formula, case, method, remark, ⟨d⟩ of the stretching bonds [Å]
a-SiO2 surface at a coverage of 4.1 OH/nm², "band of the Hf-O stretch of OH bonded to Hf (one mode per cell) at the reacting site after the step (O)2HfCl2* + H2O → (O)2HfCl(OH)* + HCl (earlier: HfCl4 binds at O-H and loses Cl as HCl, then the grafted group loses Cl as HCl to another O-H), in-plane cell area of 1.5 nm²", rev-vdW-DF2, "one small patch, and a learned potential made the glass; the product may have lower forms", 1.911